First-principles data

At the r2SCAN level, a neutral Al vacancy (site 3 of 5) in TiCuAl4 (Cmmm) (24-atom cell, from the pure elements) shows an E_f of 0.67 eV. At the PBE+D3(BJ) level, the (0001) surface of alpha-quartz GeO2 (P3221) (5.7 Å film) shows an E_vac − E_VBM of 8.09 eV. At the PET-OMat-S (machine-learned potential) level, gallium replacing indium in BiInNi₃ (P6̄m2) (1 in 6) shows an energy of substitution of -0.02 eV. At the SevenNet-0 (machine-learned potential) level, Br₃ClH₈Li₄O₄ (Pm) shows a cell volume per atom of 12.7 A^3/atom. At the PET-MAD-S 1.6 (machine-learned potential) level, S₄SeZn₅ (R3m) shows a second-order elastic constant C44 of 29.26 GPa. According to PBEsol, Al₅Co(001) (P2/m) (6.5 Å film) has a surface energy γ of 1.09 J/m². According to PBEsol, neutral lithium in an interstitial position in BaO₆PbTi₂ (I4mm) (30-atom cell) (remark: doubtful) has a calculated maximum gap around the Fermi energy of 1.976 eV. At the PBEsol level, InN₃ScY(010) (Imm2) (9.4 Å film) shows a calculated smallest direct gap of 1.359 eV. According to PBE+D3(BJ), Se₂Te₂TiZr (Pm) has a unit cell dimension a of 6.275 angstrom, a length of lattice vector b of 3.683 angstrom, a unit-cell edge length c of 6.420 angstrom, a crystal density of 6.180 g cm⁻³, a mean distance to the closest neighbouring atom of 2.650 angstrom and a lattice parameter β (conventional cell) of 90.23 °. At the PBE level, Al₃GaN₄ (P4̄3m) shows a cell volume per atom of 10.9 A^3/atom. According to HSE03, tellurium replacing bromine in cubic rubidium hexabromostannate (16.7% Te) has a calculated maximum gap around the Fermi energy of 1.641 eV, a calculated energy gap between occupied and unoccupied states of 0.000 eV, a net spin magnetic moment per cell of 1.016 μB and a max. atomic spin moment m_s of 0.500 μB. At the r2SCAN level, a (111) thin film of Ru (ruthenium) (about 13 Å thick) shows an electronic density of states near the Fermi level (within about 0.2 eV) of 1.179 states/eV per atom. At the optB88-vdW level, CoFe₂Pd(001) (Cmcm) (6.1 Å film) shows an electronic density of states near the Fermi level (within about 0.2 eV) of 1.056 states/eV per atom, a spin polarization near the Fermi level of -61.99 % and a max. atomic spin moment m_s of 3.027 μB. According to TPSS, Se substituting for S (next to 3 Mo) in TiMoS4 (P-6m2) (1 in 16) has an electronic density of states near the Fermi level (within about 0.4 eV) of 0.229 states/eV per atom. At the CHGNet 0.3.0 (machine-learned potential) level, GeIrPtSi(010) (P2₁/m) (7.2 Å film) shows a surface energy γ of 0.79 J/m². At the r2SCAN level, a neutral Mg vacancy in MgCdSSe (P3m1) (36-atom cell) shows an average nearest-neighbor outward relaxation at the defect site of 0.034 angstrom and a maximum host-atom displacement Δr_max of 0.262 angstrom.